Computed values

When Sb3PoO9 (Cmcm) is calculated with r²SCAN, the separation of the two highest valence bands in the VBM spin channel is 0.00 eV. When KEuPS4 (Pnma) is calculated with r²SCAN+rVV10, the separation of the two highest valence bands in the VBM spin channel is 0.00 eV and the separation of the valence-band edges of the two spin channels is 2.43 eV. When Sr3HfV2O9 (C2) is calculated with r²SCAN+U, the separation of the two highest valence bands in the VBM spin channel is 0.00 eV. When Cd2MnPaO6 (P-1) is calculated with r²SCAN+U, the separation of the two highest valence bands in the VBM spin channel is 0.90 eV. When Rb3Mn2F7 (I4/mmm) is calculated with r²SCAN+U, the separation of the two highest valence bands in the VBM spin channel is 0.00 eV. When BaMnMo2O8 (R-3) is calculated with r²SCAN+U, the separation of the two highest valence bands in the VBM spin channel is 0.00 eV. When Rb2CdNiF6 (Fm-3m) is calculated with r²SCAN+U, the separation of the two highest valence bands in the VBM spin channel is 0.30 eV. We ran r²SCAN+U on LiU3O8 (Amm2) and found that its separation of the two highest valence bands in the VBM spin channel is 0.00 eV. When FrUBr6 (R-3m) is calculated with r²SCAN+U, the separation of the two highest valence bands in the VBM spin channel is 0.00 eV. We ran r²SCAN+rVV10 on CsVS3 (P-1) and found that its separation of the two highest valence bands in the VBM spin channel is 0.26 eV. We ran r²SCAN+rVV10 on C40H28MnN2O6 (P-1) and found that its separation of the two highest valence bands in the VBM spin channel is 0.17 eV and its separation of the valence-band edges of the two spin channels is 0.93 eV. When Ra2NiN2 (I4/mmm) is calculated with r²SCAN, the separation of the two highest valence bands in the VBM spin channel is 0.02 eV. When Na2MnIr2S6 (C2/m) is calculated with r²SCAN, the separation of the two highest valence bands in the VBM spin channel is 0.01 eV. When Ba3PuRe2N8 (P-3m1) is calculated with r²SCAN, the separation of the two highest valence bands in the VBM spin channel is 0.03 eV. We ran r²SCAN+U on CdV2O4 (I41/a) and found that its separation of the two highest valence bands in the VBM spin channel is 0.01 eV. When Sr3CaCu4O8 (Pmmm) is calculated with r²SCAN, the separation of the two highest valence bands in the VBM spin channel is 0.00 eV. When Cs3Ag2F9 (P-3m1) is calculated with r²SCAN, the separation of the two highest valence bands in the VBM spin channel is 0.00 eV. We ran r²SCAN+U+rVV10 on (NH4)2Co(H2P2O7)2·2H2O (P-1) and found that its separation of the two highest valence bands in the VBM spin channel is 0.01 eV and its separation of the valence-band edges of the two spin channels is 0.45 eV. When Ba2Co(OH)6 (P21/c) is calculated with r²SCAN+U, the separation of the two highest valence bands in the VBM spin channel is 0.01 eV. When NaSr2PuTe4 (P2/m) is calculated with r²SCAN+rVV10, the separation of the two highest valence bands in the VBM spin channel is 0.10 eV. When Tl3Sr2NpS6 (C2/m) is calculated with r²SCAN+rVV10, the separation of the two highest valence bands in the VBM spin channel is 0.23 eV. We ran r²SCAN+U on Sr2ScMoO6 (P-1) and found that its separation of the two highest valence bands in the VBM spin channel is 1.55 eV. We ran r²SCAN+rVV10 on Cs3Sr2NpSe6 (C2/m) and found that its separation of the two highest valence bands in the VBM spin channel is 0.09 eV. When CuPd2F6 (P4_2/mnm) is calculated with r²SCAN, the separation of the two highest valence bands in the VBM spin channel is 0.37 eV. We ran r²SCAN+U+rVV10 on Rb2SnVI6 (Fm-3m) and found that its separation of the two highest valence bands in the VBM spin channel is 0.00 eV. We ran r²SCAN+U on CaNiP4O12 (C2/c) and found that its separation of the two highest valence bands in the VBM spin channel is 0.00 eV. We ran r²SCAN+rVV10 on CuAlCl5 (C2/c) and found that its separation of the two highest valence bands in the VBM spin channel is 0.00 eV. When CdMn(CO3)2 (R-3) is calculated with r²SCAN+U, the separation of the two highest valence bands in the VBM spin channel is 0.02 eV. When KVS2 (C2/c) is calculated with r²SCAN+rVV10, the separation of the two highest valence bands in the VBM spin channel is 0.01 eV. We ran r²SCAN+rVV10 on Rb3Sr2NpS6 (C2/m) and found that its separation of the two highest valence bands in the VBM spin channel is 0.20 eV. We ran r²SCAN on EuAl2S4 (Cccm) and found that its separation of the two highest valence bands in the VBM spin channel is 0.00 eV and its separation of the valence-band edges of the two spin channels is 2.77 eV. We ran r²SCAN+U on Mg3FeO4 (P2_1/m) and found that its separation of the two highest valence bands in the VBM spin channel is 0.00 eV.